## 2H-copper indium oxide
GW (G₀W₀@PBE) results
theoretical band-gap energy: 1.47 eV

## ZrTiN₂ (P4/mmm)
DFT-PBEsol results
mean density of states in a window of roughly ±0.2 eV centred on EF: 0.404 states/eV per atom
mean magnitude of the group velocity on the Fermi surface: 7.517 10⁵ m/s

## CdZnTe₂ (R3̄m)
WC results
remark: doubtful: it includes the strain energy of another functional's geometry
formation energy: -0.19 eV atom⁻¹

## BCT-zinc monoxide
rev-vdW-DF2 results
lattice constant a: 5.566 Å
unit-cell parameter c: 3.277 Å
crystal density: 5.324 g/cm³
average nearest-neighbour interatomic distance: 1.956 Å
closest interatomic contact involving zinc: 1.956 Å
lab value: ZnO (zincite, P63mc): density 5.6 g/cm³

## Ga₇PAs₆ (R3m), biaxially strained by -1.2% in the (0001) plane
PBE+D3(BJ) results
theoretical minimum direct energy gap: 0.516 eV

## CdI2, sheet
DFT-r2SCAN results
IP: 6.70 eV

## ZrTaSi₂ (Amm2)
PET-OMAD-S (machine-learned potential) results
formation energy: -0.46 eV atom⁻¹

## Ti2IrCo5 (Amm2)
MACE-MPA-0 (machine-learned potential) results
formation energy: -0.31 eV atom⁻¹

## Mg3As2 (Pn-3m)
r²SCAN+D3(BJ) results
remark: without LO-TO splitting
ω_max(Γ): 374 cm-1

## Au₃CuSn₄ (C2/m), biaxially strained by -3% in the (001) plane
DFT-PBE results
theoretical band-gap energy: 0.00 eV

## Ge₃C (P3m1), biaxially strained by +1.2% in the (101̄0) plane
RPBE results
mean density of states in a window of roughly ±0.2 eV centred on EF: 0.114 states/eV per atom

## TaGe2 (P6222), +1% uniaxial strain along [0001], other dimensions held
DFT-r2SCAN results
mean density of states in a window of roughly ±0.2 eV centred on EF: 0.350 states/eV per atom
E_strained − E_unstrained: 2.003 meV atom⁻¹
uniaxial stress (tension positive): 4.163 GPa

## Na3Sb (Pmm2), +2.4% uniaxial strain along [010], other dimensions held
DFT-PBEsol results
remark: doubtful
mean density of states in a window of roughly ±0.2 eV centred on EF: 0.217 states/eV per atom
mean magnitude of the group velocity on the Fermi surface: 6.597 10⁵ m/s
E_strained − E_unstrained: 1.954 meV atom⁻¹

## Co₃GeSnS₂ (R3̄m), ferromagnetic (0001) sheets with alternating magnetization
DFT-PBEsol results
mean density of states in a window of roughly ±0.4 eV centred on EF: 0.577 states/eV per atom
highest spin moment of any atom: 0.000 μB
total energy with respect to the ferromagnetically initialised solution: 1.32 meV per Co atom

## CoFe (Pm3̄m)
DFT-PBEsol results
remark: without LO-TO splitting
ω_max(Γ): 250 cm-1

## α-aluminium trifluoride, biaxially strained by +1% in the (0001) plane
DFT-PBEsol results
theoretical band-gap energy: 7.60 eV
lab value: unstrained AlF3 (R-3c): band gap 11.0 eV (approximate value)

## YScIn₂N₄ (Imma), Imma configuration, 62% heteroatomic pairs
SCAN results
remark: doubtful: it includes the strain energy of another functional's geometry
formation energy: -0.97 eV atom⁻¹

## ZrV₂TaSi₈ (C222)
DFT-r2SCAN results
atomic volume: 14.1 Å³ per atom

## LaSc3O6 (P3m1)
MACE-MPA-0 (machine-learned potential) results
elastic stiffness constant C11: 202.9 GPa
elastic stiffness constant C12: 141.4 GPa
elastic stiffness constant C13: 94.64 GPa
elastic stiffness constant C33: 167.9 GPa
elastic stiffness constant C44: 79.20 GPa

## Ga₃PAsSb (Cm)
DFT-PBE results
theoretical band-gap energy: 0.45 eV

## InGaZnO4 (R3m), -1.6% biaxial strain in the (0001) plane
r²SCAN+rVV10 results
E_strained − E_unstrained: 5.726 meV atom⁻¹
average in-plane stress (tensile positive): -5.129 GPa

## Na₂CoAlO₄ (C2/m)
DFT-PBEsol results
remark: without LO-TO splitting
ω_max(Γ): 610 cm-1

## ZrAg₃B₂ (P6/mmm)
PET-OMat-S (machine-learned potential) results
bulk modulus B0: 140 GPa

## HfZr2GeO8 (I-4), +0.5% biaxial strain in the (001) plane
HSE06@PBE results
theoretical band-gap energy: 6.20 eV

## rhombohedral dibismuth triselenide, +2% (0001) biaxial strain, out-of-plane dimension fixed
PBE+D3(BJ) results
average nearest-neighbour interatomic distance: 2.928 Å
shortest Bi nearest-neighbour distance: 2.886 Å
longest Bi–neighbour distance in the first coordination sphere: 3.096 Å

## WTiC₂ (P6̄m2)
DFT-PBEsol results
atomic volume: 11.7 Å³ per atom

## Sc2In2GaN5 (Cm)
DFT-PBEsol results
bulk modulus B0: 196 GPa

## ZrSi₅C₆ (P3m1)
DFT-r2SCAN results
crystal density: 3.731 g/cm³
average nearest-neighbour interatomic distance: 1.913 Å
lattice constant a: 3.145 Å
unit-cell parameter c: 15.78 Å
mean distance between the zirconium site and the 4 closest atoms: 2.125 Å

## Ca2AgO6I (Fm-3m)
MACE-MPA-0 (machine-learned potential) results
remark: without LO-TO splitting
ω_max(Γ): 671 cm-1

## α-thorium, initial structure: fcc
DFT-PBEsol results
mean density of states in a window of roughly ±0.2 eV centred on EF: 1.361 states/eV per atom
mean magnitude of the group velocity on the Fermi surface: 6.390 10⁵ m/s
G_Hill: 41.71 GPa
polycrystalline Young's modulus (Hill): 101.3 GPa
elastic stiffness constant C11: 88.92 GPa
elastic stiffness constant C12: 44.32 GPa
lab value: shear modulus 27.9 GPa (fcc), Young's modulus 68.9 GPa (298 K), C11 77 GPa (single crystal, 298 K), C12 48.9 GPa (α, fcc, single crystal, 300 K, adiabatic)

## Ni₃Au₃Sn₂ (R3̄m), biaxially strained by +0.75% in the (112̄0) plane
PET-OMat-S (machine-learned potential) results
E_strained − E_unstrained: 0.455 meV atom⁻¹
average in-plane stress (tensile positive): 0.546 GPa

## Sn2SSe (R-3m), -0.5% biaxial strain in the (11-20) plane
DFT-PBEsol results
E_strained − E_unstrained: 0.453 meV atom⁻¹
average in-plane stress (tensile positive): -0.501 GPa